DFT results

Calculations on an O atom (bonded to 2 In and 1 Zn at 1.97 to 2.09 Å) in low-density non-crystalline InGaZnO₄ (mass density 5.53 g/cm³) (defect-free quenched configuration #1) with LAK on r²SCAN geometries (remark: such values missed their lab check; a learned potential made the glass) yield an oxygen-17 quadrupolar coupling C_Q of 3.87 MHz.